First-principles data

According to GGA-PBEsol, NiRu2Mo (space group P4/mmm) (remark: without LO-TO splitting) has a highest-frequency Γ mode without LO–TO splitting of 223 cm^-1.

According to r2SCAN meta-GGA, full-Heusler Co2FeGe (+2.4% uniaxial strain along [110]) (remark: without LO-TO splitting) has a highest-frequency Γ mode without LO–TO splitting of 260 cm^-1.

According to GGA-PBEsol, MgLiNaSe2 (space group I-4m2) (remark: doubtful; without LO-TO splitting) has a highest-frequency Γ mode without LO–TO splitting of 396 cm^-1.

According to r2SCAN meta-GGA, Cd7S4TeSe2 (space group Cm) (remark: without LO-TO splitting) has a highest-frequency Γ mode without LO–TO splitting of 286 cm^-1.

At the r2SCAN meta-GGA level, CoCs2S2F (space group P-3m1) (+2.25% uniaxial strain along [0001]) (remark: without LO-TO splitting) shows a highest-frequency Γ mode without LO–TO splitting of 332 cm^-1.

At the HSE03 level, YGe3 (space group Cmcm) (remark: without LO-TO splitting) shows a highest-frequency Γ mode without LO–TO splitting of 254 cm^-1.

At the r2SCAN meta-GGA level, Hg2Zn3S5 (space group R3m) (+1% uniaxial strain along [11-20]) (remark: without LO-TO splitting) shows a highest-frequency Γ mode without LO–TO splitting of 336 cm^-1.

At the PET-OMat-S (machine-learned potential) level, W3B2 (space group P4/mbm) (remark: without LO-TO splitting) shows a highest-frequency Γ mode without LO–TO splitting of 586 cm^-1.

At the GGA-PBEsol level, MoCa2O5 (space group C2) (remark: without LO-TO splitting) shows a highest-frequency Γ mode without LO–TO splitting of 800 cm^-1.

At the PET-OMAD-S (machine-learned potential) level, Sr2AsBr (space group R-3m) (remark: without LO-TO splitting) shows a highest-frequency Γ mode without LO–TO splitting of 157 cm^-1.

According to rVV10, ordered SnW0.5Mo0.5Te4 (space group P3m1) (remark: without LO-TO splitting) has a highest-frequency Γ mode without LO–TO splitting of 259 cm^-1.

According to SOGGA, BaFe2C2 (space group I4/mmm) (+1.5% biaxial strain in the (001) plane) (remark: without LO-TO splitting) has a highest-frequency Γ mode without LO–TO splitting of 628 cm^-1.

At the GGA-PBEsol level, In3AlN2As2 (space group R3m) (remark: without LO-TO splitting) shows a highest-frequency Γ mode without LO–TO splitting of 527 cm^-1.

According to HSE06 hybrid DFT, ordered ZnSe0.25Te0.75 (space group P3m1) (remark: without LO-TO splitting) has a highest-frequency Γ mode without LO–TO splitting of 219 cm^-1.

According to PET-OMat-S (machine-learned potential), HfV3Si2C2 (space group P3m1) (remark: without LO-TO splitting) has a highest-frequency Γ mode without LO–TO splitting of 646 cm^-1.

At the EAM (force field) level, WTi2 (space group I4/mmm) (+1.5% biaxial strain in the (001) plane) (remark: without LO-TO splitting) shows a highest-frequency Γ mode without LO–TO splitting of 276 cm^-1.

According to HSE06+D3(BJ), VSc3O4Br4 (space group Fmm2) (remark: without LO-TO splitting) has a highest-frequency Γ mode without LO–TO splitting of 681 cm^-1.

At the GGA-PBEsol level, Nb2CuSb3 (space group P-4m2) (-1.5% uniaxial strain along [001]) (remark: without LO-TO splitting) shows a highest-frequency Γ mode without LO–TO splitting of 238 cm^-1.

At the HSE06 hybrid DFT level, Co4AgNb (space group F-43m) (remark: doubtful: the run may have ended in a false, metastable or unconverged electronic or spin state; without LO-TO splitting) shows a highest-frequency Γ mode without LO–TO splitting of 351 cm^-1.

At the r2SCAN meta-GGA level, Al4NAsSb2 (space group R3m) (remark: without LO-TO splitting) shows a highest-frequency Γ mode without LO–TO splitting of 702 cm^-1.

At the r2SCAN meta-GGA level, Rb2Sc2F4Br3Cl (space group I4mm) (remark: without LO-TO splitting) shows a highest-frequency Γ mode without LO–TO splitting of 560 cm^-1.

According to MACE-MPA-0 (machine-learned potential), Nb3B4 (space group Immm) (-2.4% biaxial strain in the (100) plane, other dimensions held) (remark: without LO-TO splitting) has a highest-frequency Γ mode without LO–TO splitting of 816 cm^-1.

At the GGA-PBEsol level, HfNb2Ru3 (space group P4/mmm) (remark: without LO-TO splitting) shows a highest-frequency Γ mode without LO–TO splitting of 181 cm^-1.

At the optB88-vdW level, HfCaN2 (space group P4/nmm) (remark: without LO-TO splitting) shows a highest-frequency Γ mode without LO–TO splitting of 743 cm^-1.